transition-state theory on optB88-vdW//r2SCAN+rVV10 gives the reaction O-H* + Hf(NO3)4 → O-Hf(NO3)3* + HNO3 at a full inhibitor layer of aniline (bound by aniline + OH* → C6H6N* + H2O; 4.2 per nm²), less one molecule per cell, on a-HfO₂ (6.7 OH/nm²) (1.19 nm² supercell, gas pressure 10 Pa) (remark: not checked against measurements; from a constrained structure, not a true saddle; one patch of a glass that a learned potential made; with estimated vibrations) an Arrhenius activation energy at 250 °C, relative to the adsorbed state of 0.40 eV, a log10 of the rate constant from the adsorbed state in s⁻¹ at 250 °C of 6.2 and a log10 of the probability of reaction per gas-surface collision at 250 °C of -3.0. transition-state theory on HSE06-D3(BJ)//r2SCAN+rVV10 gives the reaction O-H* + GaMe3 → O-GaMe2* + CH4 (GaMe3 = trimethylgallium) at a full inhibitor layer of (dimethylamino)trimethylsilane (bound by SiMe3(NMe2) + H* → SiC3H9* + C2H7N; 2.8 per nm²), less one molecule per cell, on amorphous SiO2 with 4.1 OH per nm² (1.45 nm² cell, gas at 10 Pa) (remark: not checked against measurements; one patch of a glass that a learned potential made; the slab has a lower form; with estimated vibrations) an Arrhenius activation energy at 250 °C, relative to the adsorbed state of 0.95 eV, a log10 of the rate constant from the adsorbed state in s⁻¹ at 250 °C of 4.0, a log k_b (base 10, backward reaction, s⁻¹) at 250 °C of -8.3, an activation energy from the local Arrhenius slope for gaseous product desorption at 250 °C of 0.10 eV, a log10 k_des (k_des in s⁻¹) for the gaseous product at 250 °C of 12.4 and a log10 of the probability of reaction per gas-surface collision at 250 °C of -9.4. transition-state theory on rev-vdW-DF2//r2SCAN+rVV10 predicts that the reaction [C4H3S]* + Ru(tmm)(CO)3 → [C4H3S]Ru(tmm)(CO)2* + CO (Ru(tmm)(CO)3 = tricarbonyl(trimethylenemethane)ruthenium) at a full inhibitor layer of thiophene (bound by thiophene → C4H3S* + ½ H2; 4.7 per nm²), less one molecule per cell, on bare Cu(111) (1.48 nm² cell, gas at 10 Pa) (remark: not checked against measurements; an unconfirmed saddle; with estimated vibrations) has an Arrhenius activation energy at 250 °C, relative to the adsorbed state of 1.98 eV, a log10 of the rate constant from the adsorbed state in s⁻¹ at 250 °C of -6.5, a log k_b (base 10, backward reaction, s⁻¹) at 250 °C of 6.8 and a log10 of the probability of reaction per gas-surface collision at 250 °C of -19.7. transition-state theory on r2SCAN+rVV10 predicts that the reaction N-H* + Mn(iPr-amd)2 → N-Mn(iPr-amd)* + HiPr-amd (Mn(iPr-amd)2 = bis(N,N'-diisopropylacetamidinato)manganese) on a-Si₃N₄ slab terminated by NH₂ (4.3 nm⁻²) and NH (4.3 nm⁻²) (2.33 nm² supercell, gas pressure 10 Pa) (remark: this method missed its lab check on sticking probabilities; a higher saddle may lie on the way; its edge-sharing tetrahedra may be unusually reactive; one patch of a glass that a learned potential made; the adsorbed molecule has a nearly broken bond; the slab has a lower form) has an Arrhenius activation energy at 250 °C, relative to the adsorbed state of 0.10 eV, a log10(ν / s⁻¹) of the reaction out of the adsorbed state at 250 °C of 12.9 and a log10 of the rate constant from the adsorbed state in s⁻¹ at 250 °C of 12.0. transition-state theory on rev-vdW-DF2//r2SCAN+rVV10 predicts that the reaction Ru(tmm)(CO)3 → Ru(tmm)(CO)2* + CO* (Ru(tmm)(CO)3 = tricarbonyl(trimethylenemethane)ruthenium) at a full inhibitor layer of p-toluidine (bound by toluidine → C7H8N* + ½ H2; 5.6 per nm²), less one molecule per cell, on bare TiN(100) (1.78 nm² cell, gas at 10 Pa) (remark: not checked against measurements; from a constrained structure, not a true saddle; its electronic state is in doubt; with estimated vibrations) has an Arrhenius activation energy at 250 °C, relative to the adsorbed state of 5.02 eV and a log10 of the rate constant from the adsorbed state in s⁻¹ at 250 °C of -37.1. transition-state theory on optB88-vdW//r2SCAN+rVV10 predicts that the reaction AlMe2(OiPr) → AlMe(OiPr)* + Me* (AlMe2(OiPr) = isopropoxodimethylaluminium) at a full inhibitor layer of butanethiol (bound by BuSH → C4H9S* + ½ H2; 6.1 per nm²), less one molecule per cell, on clean (110) facet of W (1.48 nm² supercell, gas pressure 10 Pa) (remark: not checked against measurements; from a constrained structure, not a true saddle; the inhibitors move aside, over an unknown barrier; the reference layer relaxed to a lower form; the top may be a constrained point on the way into the layer; with estimated vibrations) has an Arrhenius activation energy at 250 °C, relative to the adsorbed state of 0.83 eV, a log10 of the rate constant from the adsorbed state in s⁻¹ at 250 °C of 4.1, a log k_b (base 10, backward reaction, s⁻¹) at 250 °C of 6.2 and a log₁₀ of the forward reaction rate per surface site (s⁻¹) at 250 °C, back reaction ignored of -3.0. transition-state theory on optB88-vdW//r2SCAN+rVV10 gives the reaction [C4H7O]* + HfI4 → I* + [C4H7O]HfI3* at a full inhibitor layer of butanal (bound by butanal → C4H7O* + ½ H2; 3.8 per nm²) on bare Ru(0001) (1.57 nm² cell, gas at 10 Pa) (remark: not checked against measurements; from a constrained structure, not a true saddle; the top may be a constrained point on the way into the layer; with estimated vibrations) an Arrhenius activation energy at 250 °C, relative to the adsorbed state of 0.33 eV, a log k_b (base 10, backward reaction, s⁻¹) at 250 °C of 0.3 and a log₁₀ of the forward reaction rate per surface site (s⁻¹) at 250 °C, back reaction ignored of 1.5.